With RPBE, we obtain for H trapped at a vacancy in Co (space group Fm-3m) (ferromagnetic, vacancies in equilibrium, under 1 bar of H2, if no compound forms) (remark: not checked against measurements) a log₁₀ ceq (dissolved H atoms per host atom, T = 100 °C) of -25.8, a log₁₀ ceq (dissolved H atoms per host atom, T = 400 °C) of -15.4 and a log₁₀ ceq (dissolved H atoms per host atom, T = 800 °C) of -10.5.
Calculations on H bound to a monovacancy in Hf (hafnium metal) (space group P63/mmc) (equilibrium vacancies, 1 bar H2, compound formation excluded) with r2SCAN+rVV10 on rescaled r2SCAN geometries (remark: not checked against measurements) yield a log₁₀ ceq (dissolved H atoms per host atom, T = 100 °C) of -26.2, a log₁₀ ceq (dissolved H atoms per host atom, T = 400 °C) of -15.7 and a log₁₀ ceq (dissolved H atoms per host atom, T = 800 °C) of -10.9.
With PBEsol on rescaled r2SCAN geometries, we obtain for H bound to a monovacancy in V (vanadium metal) (space group Im-3m) (equilibrium vacancies, 1 bar H2, compound formation excluded) (remark: not checked against measurements; run without spin, though r2SCAN would give the crystal moments) a log₁₀ ceq (dissolved H atoms per host atom, T = 100 °C) of -25.5, a log₁₀ ceq (dissolved H atoms per host atom, T = 400 °C) of -15.3 and a log₁₀ ceq (dissolved H atoms per host atom, T = 800 °C) of -10.6.
Calculations on H at an interstitial site in Re (rhenium) (space group P63/mmc) (H2 partial pressure of 1 bar, provided no compound precipitates) with r²SCAN yield a log₁₀ ceq (dissolved H atoms per host atom, T = 100 °C) of -4.7, a log₁₀ ceq (dissolved H atoms per host atom, T = 400 °C) of -4.1 and a log₁₀ ceq (dissolved H atoms per host atom, T = 800 °C) of -3.8.
Calculations on interstitial H in Ti2AlN (space group P63/mmc) (under 1 bar of H2, if no compound forms) with r²SCAN (remark: not checked against measurements) yield a log₁₀ ceq (dissolved H atoms per host atom, T = 100 °C) of -4.2, a log₁₀ ceq (dissolved H atoms per host atom, T = 400 °C) of -3.9 and a log₁₀ ceq (dissolved H atoms per host atom, T = 800 °C) of -3.7.
With r²SCAN, we obtain for H at an interstitial site in RuAl (ruthenium monoaluminide) (space group Pm-3m) (H2 partial pressure of 1 bar, provided no compound precipitates) (remark: not checked against measurements) a log₁₀ ceq (dissolved H atoms per host atom, T = 100 °C) of -8.2, a log₁₀ ceq (dissolved H atoms per host atom, T = 400 °C) of -5.8 and a log₁₀ ceq (dissolved H atoms per host atom, T = 800 °C) of -4.7.
Calculations on H at an interstitial site in AuAl2 (purple gold) (space group Fm-3m) (H2 partial pressure of 1 bar, provided no compound precipitates) with r²SCAN (remark: not checked against measurements) yield a log₁₀ ceq (dissolved H atoms per host atom, T = 100 °C) of -16.1, a log₁₀ ceq (dissolved H atoms per host atom, T = 400 °C) of -9.9 and a log₁₀ ceq (dissolved H atoms per host atom, T = 800 °C) of -7.0.
Calculations on H at an interstitial site in Nb (niobium metal) (space group Im-3m) (H2 partial pressure of 1 bar, provided no compound precipitates) with r²SCAN (remark: beyond the dilute limit, so only a formal value) yield a log₁₀ ceq (dissolved H atoms per host atom, T = 100 °C) of 3.3, a log₁₀ ceq (dissolved H atoms per host atom, T = 400 °C) of 0.6 and a log₁₀ ceq (dissolved H atoms per host atom, T = 800 °C) of -0.7.
Calculations on H bound to a monovacancy in Fe (elemental iron) (space group Im-3m) (ferromagnetic phase exposed to H2 at 1 bar, equilibrated vacancy population, in the absence of compound formation) with r2SCAN on rescaled RPBE geometries (remark: not checked against measurements; this functional tends to overestimate metals' moments) yield a log₁₀ ceq (dissolved H atoms per host atom, T = 100 °C) of -24.5, a log₁₀ ceq (dissolved H atoms per host atom, T = 400 °C) of -14.6 and a log₁₀ ceq (dissolved H atoms per host atom, T = 800 °C) of -10.0.
Calculations on H at an interstitial site in TiSi2 (titanium disilicide) (space group Fddd) (H2 partial pressure of 1 bar, provided no compound precipitates) with RPBE on rescaled r2SCAN geometries (remark: not checked against measurements) yield a log₁₀ ceq (dissolved H atoms per host atom, T = 100 °C) of -12.6, a log₁₀ ceq (dissolved H atoms per host atom, T = 400 °C) of -8.4 and a log₁₀ ceq (dissolved H atoms per host atom, T = 800 °C) of -6.5.
Calculations on H bound to a monovacancy in Ir (iridium) (space group Fm-3m) (equilibrium vacancies, 1 bar H2, compound formation excluded) with PBEsol on rescaled r2SCAN geometries (remark: not checked against measurements) yield a log₁₀ ceq (dissolved H atoms per host atom, T = 100 °C) of -25.8, a log₁₀ ceq (dissolved H atoms per host atom, T = 400 °C) of -15.4 and a log₁₀ ceq (dissolved H atoms per host atom, T = 800 °C) of -10.6.
Calculations on H at an interstitial site in RuTi (space group Pm-3m) (H2 partial pressure of 1 bar, provided no compound precipitates) with PBEsol on rescaled r2SCAN geometries (remark: not checked against measurements) yield a log₁₀ ceq (dissolved H atoms per host atom, T = 100 °C) of -8.5, a log₁₀ ceq (dissolved H atoms per host atom, T = 400 °C) of -5.9 and a log₁₀ ceq (dissolved H atoms per host atom, T = 800 °C) of -4.7.
With r²SCAN, we obtain for H at an interstitial site in RuO2 (ruthenium oxide) (space group P42/mnm) (H2 partial pressure of 1 bar, provided no compound precipitates) (remark: not checked against measurements; run without spin, though r2SCAN would give the crystal moments; beyond the dilute limit, so only a formal value) a log₁₀ ceq (dissolved H atoms per host atom, T = 100 °C) of -1.7.
Calculations on interstitial H in NbAl3 (space group I4/mmm) (under 1 bar of H2, if no compound forms) with r²SCAN (remark: not checked against measurements) yield a log₁₀ ceq (dissolved H atoms per host atom, T = 100 °C) of -10.2, a log₁₀ ceq (dissolved H atoms per host atom, T = 400 °C) of -7.3 and a log₁₀ ceq (dissolved H atoms per host atom, T = 800 °C) of -5.9.
With PBEsol on rescaled r2SCAN geometries, we obtain for H trapped at a vacancy in Al (space group Fm-3m) (vacancies in equilibrium, under 1 bar of H2, if no compound forms) (remark: not checked against measurements) a log₁₀ ceq (dissolved H atoms per host atom, T = 100 °C) of -16.1, a log₁₀ ceq (dissolved H atoms per host atom, T = 400 °C) of -10.0 and a log₁₀ ceq (dissolved H atoms per host atom, T = 800 °C) of -7.2.
Calculations on H at an interstitial site in MoC (molybdenum monocarbide) (space group P-6m2) (H2 partial pressure of 1 bar, provided no compound precipitates) with RPBE on rescaled r2SCAN geometries (remark: not checked against measurements) yield a log₁₀ ceq (dissolved H atoms per host atom, T = 100 °C) of -15.1, a log₁₀ ceq (dissolved H atoms per host atom, T = 400 °C) of -10.0 and a log₁₀ ceq (dissolved H atoms per host atom, T = 800 °C) of -7.7.